{"formula": "second TS on the Si-N cleavage pathway for the reaction between OH⁻ and the silicon nitride model cluster Si(NH2)(OH)2-N(SiH3)2 (solvent: water)", "case": "3 further explicit waters, etchant at 1 mol/L, associative path; at this point: H transfer", "xc": "ωB97M-V/SMD//B3LYP-D4", "Si-N Wiberg bond order (bond to the leaving group)": 0.66, "intrinsic atomic orbital charge on the central Si [e]": 1.78, "intrinsic atomic orbital charge on the leaving N [e]": -1.33}
{"formula": "H interstitial defect in amorphous InGaZnO4, cooling rate = 3 K/ps", "case": "168-atom model no. 4", "xc": "r2SCAN + transition-state theory", "remark": "a learned potential made the glass; not checked against measurements", "ratio of the proton's diffusivity to the deuteron's (at 100 °C)": 1.9, "ratio of the proton's diffusivity to the deuteron's (at 200 °C)": 1.6, "ratio of the proton's diffusivity to the deuteron's (at 300 °C)": 1.4, "ratio of the proton's diffusivity to the deuteron's (at 400 °C)": 1.3}
{"formula": "amorphous In-Ga-Zn oxide (In:Ga:Zn = 2:1:2)", "case": "In atom (bonded to 5 O at 2.07 to 2.23 Å), defect-free, quenched sample 2", "xc": "HSE06 on r2SCAN geometries", "remark": "such values missed their lab check, which had only other elements; a learned potential made the glass", "quadrupole coupling C_Q of ¹¹⁵In [MHz]": 281}
{"formula": "the gas-phase dissociative electron attachment e⁻ + SnMe3(dmae) → SnMe3⁻ + dmae", "case": "dmae: 2-dimethylaminoethoxo", "xc": "B2GP-PLYP-D3(BJ)//ωB97X-D3(BJ)", "remark": "not checked against measurements", "thermochemical threshold energy at 0 K [eV]": 2.17}
{"formula": "reaction iPr-amd* → CH3CH(CH3)NC(CH2)NCH(CH3)CH3* + H* on Si-terminated CoSi2(111)", "case": "iPr-amd: N,N'-diisopropylacetamidinate", "xc": "RPBE//rev-vdW-DF2", "remark": "not checked against measurements", "reaction energy (each species adsorbed separately) [eV]": 0.30}
{"formula": "bare RuAl(110)", "case": "surface Al atom (bonded to 6 Ru and 4 Al, and to Al of the adsorbate; 0.1 Å below the adsorbate-free surface's top heavy atom) beside intact adsorbed AlMe3, coverage 1.00 per nm²", "xc": "r2SCAN ΔSCF on r2SCAN+rVV10 geometries", "remark": "its lab check passed, but had no case like this", "core-level Al 2p3/2 binding-energy shift (relative to the substrate's own line) [eV]": 0.11, "initial-state part of the Al 2p3/2 shift (relative to the substrate's own line) [eV]": 0.27, "final-state (screening) part of the Al 2p3/2 shift (relative to the substrate's own line) [eV]": -0.16}
{"formula": "hexagonal TaN (tantalum mononitride)", "sg": "P-6m2", "case": "unsupported (11-20) film with a thickness of 0.44 nm, made, 3-atomic-layer-thick film", "xc": "RPBE on rescaled r2SCAN geometries", "remark": "this method missed its lab check on elements' work functions", "work function [eV]": 4.23}
{"formula": "amorphous SiO2 surface with an OH density of 4.1 nm⁻²", "case": "reaction O-H* + HfCp2Me2 → O-Hf(C5H5)2Me* + CH4 (HfCp2Me2 = bis(cyclopentadienyl)dimethylhafnium) at a full inhibitor layer of butylphosphonic acid (bound by BuPO3H2 + OH* → PC4H10O3* + H2O; 3.4 per nm²), less one molecule per cell,, 1.45 nm² supercell", "xc": "r2SCAN+rVV10", "remark": "one patch of a glass that a learned potential made; the slab has a lower form", "Bader charge of the reacting O atom at the transition state [e]": -1.52, "Bader charge of the reacting H atom at the transition state [e]": 0.48, "Bader charge of the reacting Hf atom at the transition state [e]": 2.27, "Bader charge of the reacting C atom at the transition state [e]": -0.41}
{"formula": "gaseous Ni(PF3)4", "case": "name: tetrakis(trifluorophosphine)nickel", "xc": "PBE0-D3(BJ)//ωB97X-D3(BJ)", "remark": "not checked against measurements; the double hybrid and the other functionals disagree", "vertical ionization energy [eV]": 9.29, "adiabatic ionization energy [eV]": 8.28}
{"formula": "a-In-Ga-O (cation ratio In:Ga = 3:1)", "case": "O atom (neighbours Ga at 1.84 Å (which has 4 O), In at 2.08 Å (5 O), In at 2.13 Å (5 O); 2.16 Å from the defect) at an O vacancy (charge +2; the missing O was bonded to 4 In; nearest metals In at 2.3 Å, In at 2.3 Å, In at 2.5 Å, In at 3.0 Å and In at 3.2 Å)", "xc": "HSE06 ΔSCF on r2SCAN geometries", "remark": "not checked against measurements; a learned potential made the glass; includes a lasting rearrangement of the glass; without the cell's charged background, about 0.2 eV higher per unit of positive charge", "core-level O 1s binding-energy shift (relative to its element's mean in the defect-free film) [eV]": 0.86}
{"formula": "clean Si0.5Ge0.5(100)-p(2×2) with buckled dimers and adsorbed HCl", "case": "coverage 0.82 per nm², reacted: split into Cl (on Si) and H (on Ge), 1 Cl-H bond opened", "xc": "ωB97M-V//r2SCAN+rVV10", "remark": "the same calculation in r2SCAN+rVV10 missed its lab check; one random arrangement of the alloy; other products may be lower", "reactive adsorption energy from the gas (negative if exothermic) [eV]": -2.57}
{"formula": "bare Cu(111) slab", "case": "reaction Ru(tmm)(CO)3 → Ru(tmm)(CO)2* + CO* (Ru(tmm)(CO)3 = tricarbonyl(trimethylenemethane)ruthenium) at a full inhibitor layer of methanethiol (bound by MeSH → CH3S* + ½ H2; 6.1 per nm²), less one molecule per cell,, 1.48 nm² supercell", "xc": "r2SCAN+rVV10", "remark": "not checked against measurements; a spectator ligand has slipped on or left its metal; an unconfirmed saddle; the inhibitors move aside, over an unknown barrier; the top may be a constrained point on the way into the layer", "transition-state energy (relative to the separated reactants) [eV]": 0.86, "activation barrier (from the adsorbed state) [eV]": 1.67, "shift of the transition-state energy by the inhibitor (inhibited less uninhibited surface, each at its best site) [eV]": 1.61}
{"formula": "Ru(0001) (clean surface)", "case": "C atom (bonded to 3 H and N; one of 6 alike) of intact adsorbed SiH(NMe2)3, at a coverage of 0.99/nm²", "xc": "r2SCAN ΔSCF on r2SCAN+rVV10 geometries", "remark": "its lab check passed, but had no case like this; at best metastable, as a reacted form is lower", "core-level C 1s binding energy (from the Fermi level, calibrated to one measured line) [eV]": 285.87}
{"formula": "β-Si3N4", "sg": "P63/m", "case": "vacancy of N, charge +2, spin 1/2, on the N site with 3 Si at a mean 1.73 Å, about Cs symmetry, nucleus: N with 3 Si at 1.68 to 1.76 Å, 3.79 Å from the atom with the most spin, mean of 2 alike", "xc": "r2SCAN on HSE06 geometries", "remark": "this charge is never the stable one; in a test radical the isotropic part was over 25% off the all-electron value", "isotropic ¹⁴N hyperfine coupling a [MHz]": 4.74, "axial ¹⁴N hyperfine coupling b (A∥ = a + 2b) [MHz]": 1.20}
{"formula": "scission of RhH* into Rh* and H* on a RhAl(110) surface exposing both Al and Rh", "xc": "r2SCAN+rVV10//rev-vdW-DF2", "remark": "the same calculation in rev-vdW-DF2 missed its lab check", "activation barrier from the adsorbed reactant [eV]": 0.11}
{"formula": "bare NiSi(010), in the setting Pnma, whose b is the shortest axis", "case": "surface Ni atom (bonded to 4 Si, and to O of the adsorbate; level with the adsorbate-free surface's top heavy atom) beside reacted O3 (split into O (on Si) and 2 × O (on Ni and Si)), coverage 0.89 per nm²", "xc": "RPBE ΔSCF on r2SCAN+rVV10 geometries", "remark": "its lab check passed, but had no case like this; the thin slab distorts; the surface is metastable, as it has a lower form; other products may be lower", "core-level Ni 2p3/2 binding-energy shift (relative to the substrate's own line) [eV]": -1.16}
{"formula": "cubic Ta (tantalum metal)", "sg": "Im-3m", "case": "randomly distributed substitutional P on Ta sites, N_defects/N_sites = 3.0/100, static ions, directional average", "xc": "PBEsol + Kubo-Greenwood", "remark": "not checked against measurements", "residual resistivity [μΩ cm]": 19.8, "residual resistivity per defect concentration [μΩ cm per % of sites]": 6.6}
{"formula": "reaction chd* → cyclo[CH2CHCHCHCHCH]* + H* on Si-terminated hexagonal MoSi2(10-11)", "case": "chd: 1,3-cyclohexadiene", "xc": "r2SCAN+rVV10//rev-vdW-DF2", "remark": "not checked against measurements", "reaction energy (each species adsorbed separately) [eV]": 0.18}
{"formula": "Br-covered Si(001)-2×1", "case": "reaction H2(g) + Br* → H* + HBr(g) (exchange with a surface group; the two bonds swap partners) at a surface Si atom, 2.36 nm² cell", "xc": "ωB97M-V//r2SCAN+rVV10 with a CCSD(T) cluster correction", "remark": "not checked against measurements", "activation barrier (from the adsorbed state) [eV]": 2.18, "transition-state energy (relative to the separated reactants) [eV]": 2.14, "reverse barrier (from the adsorbed products) [eV]": 1.55}
{"formula": "amorphous In-Ga-Zn oxide (In:Ga:Zn = 1:1:2)", "case": "Zn atom (bonded to 4 O; 3.34 Å from the defect) at an O vacancy (charge +2; the missing O was bonded to 1 In and 3 Zn; nearest metals Zn at 2.0 Å, Zn at 2.0 Å, Zn at 2.3 Å, In at 2.4 Å and In at 3.3 Å)", "xc": "r2SCAN", "remark": "such values missed their lab check; a learned potential made the glass; includes a lasting rearrangement of the glass", "quadrupole coupling C_Q of ⁶⁷Zn [MHz]": 21.4, "field-gradient asymmetry η": 0.70}
{"formula": "cubic TiN (titanium mononitride)", "sg": "Fm-3m", "case": "under uniaxial tension along [100], all other stress components relaxed", "xc": "r2SCAN", "transverse strain (perpendicular to the load and to [010], at 1% tensile strain) [%]": -0.2, "transverse strain (perpendicular to the load and to [010], at 2.5% tensile strain) [%]": -0.4, "transverse strain (perpendicular to the load and to [010], at 5% tensile strain) [%]": -0.8, "transverse strain (perpendicular to the load and to [010], at 7.5% tensile strain) [%]": -1.1}
{"formula": "breaking of the Al-O bond in a cluster model of Al2O3, Al(OH)F(H2O)-OAl(OH)2(H2O), on reaction with H3PO4 in the aqueous phase", "case": "with 3 extra explicit water molecules and 1 M etchant, route where the new group first attaches to the metal", "xc": "r2SCAN-D4/SMD//B3LYP-D4", "remark": "this method missed its lab check; includes the metal's uptake of water; the metal may hold too few waters; forms with a further bridge, which can be much lower, were left out", "Gibbs energy of the reactant complex relative to the separated reactants (25 °C) [kJ/mol]": -34.2, "Gibbs energy of the first transition state relative to the separated reactants (Al-O forms, 25 °C) [kJ/mol]": -11.8, "Gibbs energy of the intermediate relative to the separated reactants (with the bond whole and a new group other than water on the metal, 25 °C) [kJ/mol]": -73.0, "Gibbs energy of the second transition state relative to the separated reactants (Al-O breaks and H transfer, 25 °C) [kJ/mol]": -27.3, "Gibbs energy of the product complex relative to the separated reactants (25 °C) [kJ/mol]": -43.2}
{"formula": "wurtzite AlN with Gd on 16.7% of the cation sites", "case": "(0001) film at +1% biaxial strain, one quasi-random Al40Gd8N48 cell, uniform polarization reversal through the layered hexagonal structure", "xc": "LDA", "spontaneous polarization (half the charge switched along c) [μC/cm²]": 116.6}
{"formula": "CH3O adsorbed on the Al-terminated Al3Ti(110) surface", "xc": "rev-vdW-DF2", "net Bader charge on the adsorbate [e]": -0.97, "work function change on adsorption (one adsorbate per 1.4 nm²) [eV]": -0.30, "highest harmonic wavenumber of the adsorbate [cm-1]": 3028}
{"formula": "orthorhombic HfO2 (hafnia)", "sg": "Pca2_1", "case": "point defect Si_Hf, global-minimum configuration found for each charge state", "xc": "HSE06", "remark": "not checked against measurements", "relaxation volume (charge 0) [Å³]": -2.6, "slope of the formation energy with tensile biaxial strain in the (001) plane (charge 0) [meV/%]": 2, "slope of the formation energy with tensile strain under uniaxial stress along [100] (charge 0) [meV/%]": -82}
{"formula": "gas-phase reaction SnMe3(iPr) → SnMe3 + iPr", "xc": "a collision-limit estimate on CCSD(T)//PBE0-D3(BJ)", "remark": "not checked against measurements", "log10 of an upper bound on the high-pressure rate constant in s⁻¹ (200 °C)": -9.9, "log10 of an upper bound on the high-pressure rate constant in s⁻¹ (300 °C)": -4.7, "log10 of an upper bound on the high-pressure rate constant in s⁻¹ (400 °C)": -1.1}
{"formula": "pre-reaction complex of the gas-phase protolysis NbBr5 + HCOOH → Nb(HCOO)Br4 + HBr", "case": "S = 0", "xc": "ωB97M-V//ωB97X-D3(BJ)", "remark": "not checked against measurements", "enthalpy at 298 K relative to the separated reactants [kJ/mol]": -74.0}
{"formula": "otherwise unpassivated Ge(001)-(2×1)", "case": "reaction BH2* → BH* + H* (decomposition of an adsorbed fragment; the group's H moves to a surface Ge atom that is three or more bonds from its site, and its B atom bonds to a surface Ge atom that is two bonds from its site) at the two atoms of one dimer (Ge-BH2 and Ge-H), 2.56 nm² surface cell", "xc": "r2SCAN+rVV10", "remark": "not checked against measurements; the surface rearranged as it relaxed", "reaction energy (to the product, at the best site found) [eV]": 0.01}
{"formula": "stack of amorphous HfO2 on monolayer WS2", "case": "at interface 2", "xc": "r2SCAN+rVV10", "remark": "one small model of the interface; the same calculation in HSE06 missed its lab check", "valence band offset (VBM of monolayer WS2 less that of amorphous HfO2) [eV]": 0.87, "conduction band offset (CBM of amorphous HfO2 less that of monolayer WS2) [eV]": 1.84}
{"formula": "3C-silicon carbide", "sg": "F-43m", "case": "point defect Fe_i, 1E20 defects/cc, defect charge +2, free-carrier scattering off", "xc": "r2SCAN + T-matrix and Boltzmann transport", "remark": "this method missed its lab check on dopants that give free carriers; the defect's scattering is probably a little low", "mean phonon-defect scattering rate from the force-constant change alone (2 THz) [ns⁻¹]": 0.034, "mean phonon-defect scattering rate from the force-constant change alone (3 THz) [ns⁻¹]": 0.19, "mean phonon-defect scattering rate from the force-constant change alone (4 THz) [ns⁻¹]": 0.69, "mean phonon-defect scattering rate from the force-constant change alone (6 THz) [ns⁻¹]": 5.1, "mean phonon-defect scattering rate from the force-constant change alone (8 THz) [ns⁻¹]": 67, "mean phonon-defect scattering rate from the force-constant change alone (12 THz) [ns⁻¹]": 120}
{"formula": "pristine free-standing hexagonal SiO2 bilayer with one N atom on it", "case": "in the landing configuration", "xc": "r2SCAN+rVV10", "distance from the sheet's mid-plane [Å]": 4.03, "Bader charge of N [e]": 0.00, "magnetic moment in the PAW sphere of N [μB]": 2.08, "shortest distance from the guest N to the sheet's O [Å]": 3.19, "shortest distance from the guest N to the sheet's Si [Å]": 3.83, "largest displacement of an atom of the sheet [Å]": 0.01}
{"formula": "gas-phase reaction Al(N(CH3)2)2(dmap) → AlH(N(CH3)2)(dmap) + CH3NCH2", "case": "dmap: 1-dimethylamino-2-propoxide", "xc": "RPBE//PBE0-D3(BJ)", "remark": "not checked against measurements", "reaction enthalpy at 298 K [kJ/mol]": 105.9}